Calculated properties

MgO, Li_Mg–N_O center, lowest-energy configuration for each charge state; r²SCAN (remark: not checked against measurements); (0/-) charge transition level above the VBM: 1.03 eV; pressure coefficient of ε(0/-1) − E_V: 5 meV/GPa; pressure coefficient of the depth of the (0/-1) charge transition level below the conduction band edge: 56 meV/GPa
alpha-Al2O3 [R-3c], C on O's site next to Si on Al's site, in its lowest form at each charge; DD-r2SCAN (remark: not checked against measurements); (+/0) charge transition level above the VBM: 4.25 eV; pressure coefficient of ε(+1/0) − E_V: 2 meV/GPa; pressure coefficient of the depth of the (+1/0) charge transition level below the conduction band edge: 49 meV/GPa
alpha-quartz SiO₂, P_Si–Sn_Si center, total spin moment of 1 μB in the 0 charge state and 0 μB in the -1 charge state, with a metastable structure in the -1 charge state; r²SCAN (remark: this method missed its lab check); (0/-) charge transition level above the VBM: 4.39 eV; (0/-) charge transition level below the CBM: 2.22 eV
AlGa₇As₈ [F-43m], Re_Ga center, ordered compound, not a random alloy, Wyckoff site 4a, 4 × As at d_avg = 2.46 Å; r2SCAN with HSE06 band edges (remark: spin-orbit coupling matters here, and is left out; less sure for a partly filled d or f shell); (+/0) charge transition level above the VBM: 0.33 eV; (+/0) charge transition level below the CBM: 1.16 eV
B-Nb2O5 [C2/c], Al on Nb's site; DD-RSH-CAM; (0/2-) charge transition level above the VBM: 1.98 eV; (0/2-) charge transition level below the CBM: 2.84 eV
Al₂SbAs [P-4m2], Fᵢ center, atomically ordered alloy; G0W0 from r2SCAN + r2SCAN+rVV10 relaxation energies (remark: not converged with the cell's size; a lower state may be missing; spin-orbit coupling matters here, and is left out; a charge may not be stable; not checked against measurements); (+/0) charge transition level above the VBM: 0.18 eV
BN [F-43m], C on B's site next to C on B's site, in its lowest form at each charge; DD-r2SCAN (remark: the pair may not be bound; not checked against measurements); (2+/+) charge transition level above the VBM: 4.32 eV; pressure coefficient of ε(+2/+1) − E_V: 12 meV/GPa; pressure coefficient of the depth of the (+2/+1) charge transition level below the conduction band edge: -8 meV/GPa
AlGa₃P₄ [P-43m], Siᵢ center, atomically ordered alloy; DD-RSH-CAM (remark: a lower state may be missing; the guest may have taken a host atom's site; a charge may not be stable; this method missed its lab check); (0/2-) charge transition level above the VBM: 2.09 eV; (0/2-) charge transition level below the CBM: 0.28 eV
excess Ag atom in non-crystalline ZrSiO₄, cell average, taking the minimum-energy configuration from each cell; r2SCAN+rVV10 on r2SCAN geometries (remark: not checked against measurements; a learned potential made the glass); (2+/+) charge transition level above the VBM: 0.09 eV
ferroelectric orthorhombic HfO₂, C_O center, oxygen site having 4 hafnium neighbours, mean distance 2.18 Å, excess of spin-up over spin-down worth 0 μB at charge +4 and 1 μB at charge +3, charge +3 relaxed to a metastable form; r²SCAN (remark: it has rearranged away from the named sites; this method missed its lab check); (4+/3+) charge transition level above the VBM: 3.57 eV; (4+/3+) charge transition level below the CBM: 1.36 eV
Si2N2O [Cmc21], vacancy of O next to a vacancy of Si, in its lowest form at each charge; r²SCAN (remark: not checked against measurements); (-/2-) charge transition level above the VBM: 2.52 eV; pressure coefficient of ε(-1/-2) − E_V: 33 meV/GPa; pressure coefficient of the depth of the (-1/-2) charge transition level below the conduction band edge: 34 meV/GPa
hexagonal La2O3 [P-3m1], Hf on La's site next to Y on La's site, in its lowest form at each charge; HSE (remark: its two charges lie on unlike sites or axes; not checked against measurements); (+/0) charge transition level above the VBM: 4.85 eV; pressure coefficient of ε(+1/0) − E_V: 32 meV/GPa; pressure coefficient of the depth of the (+1/0) charge transition level below the conduction band edge: -27 meV/GPa
Al₄Sb₃As [P-43m], C_Al center, atomically ordered alloy; G0W0 from r2SCAN + r2SCAN+rVV10 relaxation energies (remark: spin-orbit coupling matters here, and is left out; not converged with the cell's size; not checked against measurements); (+/0) charge transition level above the VBM: 0.92 eV; (0/-) charge transition level above the VBM: 1.20 eV
an extra Mo atom in amorphous Y2Si2O7, mean over cells' lowest sites; HSE06 on r2SCAN geometries (remark: not checked against measurements; a learned potential made the glass); (5+/4+) charge transition level above the VBM: 1.40 eV; (4+/3+) charge transition level above the VBM: 2.27 eV; (3+/2+) charge transition level above the VBM: 3.15 eV; (2+/+) charge transition level above the VBM: 3.84 eV; (+/0) charge transition level above the VBM: 4.40 eV
ZrHfO₄ [Pc], C_O–C_O center, ordered alloy, ground-state structure in each charge state; DD-r2SCAN (remark: its two charges lie on unlike sites or axes; not checked against measurements); (0/2-) charge transition level above the VBM: 4.46 eV; pressure coefficient of ε(0/-2) − E_V: -1 meV/GPa; pressure coefficient of the depth of the (0/-2) charge transition level below the conduction band edge: 14 meV/GPa
InSb, Pt_In center; HSE (remark: an unsure finite-size correction; spin-orbit coupling matters here, and is left out; less sure for a partly filled d or f shell; a charge may not be stable; this method missed its lab check); (+/0) charge transition level above the VBM: 0.13 eV; (+/0) charge transition level below the CBM: 0.23 eV
4H-SiC [P6₃mc], Al_Si–Si_C center, lowest-energy configuration for each charge state; DD-r2SCAN (remark: the pair may not be bound; not checked against measurements); (0/-) charge transition level above the VBM: 1.63 eV; pressure coefficient of ε(0/-1) − E_V: 11 meV/GPa; pressure coefficient of the depth of the (0/-1) charge transition level below the conduction band edge: -8 meV/GPa
GaAs, Cu_Ga center, M_tot = 1 μ_B at q = -1, M_tot = 0 μ_B at q = -2; r²SCAN (remark: this method missed its lab check); (-/2-) charge transition level above the VBM: 0.45 eV; (-/2-) charge transition level below the CBM: 0.51 eV; vs measured: GaAs (F-43m): defect level above the valence band 0.14 eV (for Cu, acceptor, second of five levels), defect level above the valence band 0.156 eV (for Cu, acceptor, Ga site, described as doubly ionized acceptor)
stibnite Sb₂S₃, vanadium on the Sb site, 4c Wyckoff site, 5 S neighbors, mean distance 2.70 Å; r2SCAN+rVV10 with HSE06 band edges (remark: less sure for a partly filled d or f shell; this method missed its lab check); (2+/+) charge transition level above the VBM: 0.48 eV; (2+/+) charge transition level below the CBM: 1.35 eV; (+/0) charge transition level above the VBM: 0.75 eV; (+/0) charge transition level below the CBM: 1.07 eV; (0/-) charge transition level above the VBM: 1.09 eV; (0/-) charge transition level below the CBM: 0.74 eV
AlN, Ca_Al–O_N center, lowest-energy configuration for each charge state; r²SCAN (remark: not checked against measurements); (+/0) charge transition level above the VBM: 0.10 eV; pressure coefficient of ε(+1/0) − E_V: -1 meV/GPa; pressure coefficient of the depth of the (+1/0) charge transition level below the conduction band edge: 43 meV/GPa
zinc-blende SiGe [F-43m], Zn on Si's site, an ordered alloy, net spin 2 μB at charge 0 and 1 μB at charge -1; r²SCAN (remark: the spin is unsure; depends on the cell's size; this method missed its lab check); (0/-) charge transition level above the VBM: 0.11 eV; (0/-) charge transition level below the CBM: 0.66 eV
zircon-type ZrSiO₄, N_O–V_O center, lowest-energy configuration for each charge state; HSE (remark: the spin is unsure; the pair may not be bound; its two charges lie on unlike sites or axes; not checked against measurements); (-/3-) charge transition level above the VBM: 6.33 eV; pressure coefficient of ε(-1/-3) − E_V: 21 meV/GPa; pressure coefficient of the depth of the (-1/-3) charge transition level below the conduction band edge: 6 meV/GPa
β-Si₃N₄, Tc_Si center, M_tot = 3 μ_B at q = -4, M_tot = 2 μ_B at q = -5; HSE (remark: one charge is never the lowest (negative U); an unsure charge correction); (4-/5-) charge transition level above the VBM: 4.61 eV; (4-/5-) charge transition level below the CBM: 1.16 eV
bixbyite In₂O₃, Zn_In–V_In center, In sites: CN = 6 to O, d_avg = 2.18 Å, and CN = 6 to O, d_avg = 2.19 Å, M = 4 μB (q = +2), 3 μB (q = +1); r²SCAN (remark: the same atoms are lower as another defect; the spin is unsure; one charge would lose its carrier to a band; the host itself traps this carrier about as well; this method missed its lab check); (2+/+) charge transition level above the VBM: -0.16 eV; (2+/+) charge transition level below the CBM: 1.83 eV